Computed values

We ran SCAN on TiPtAl2 (Pmc21, No. 26) and found that its density of electronic states g(E) within roughly 0.2 eV on either side of the Fermi level is 0.732 states/eV per atom.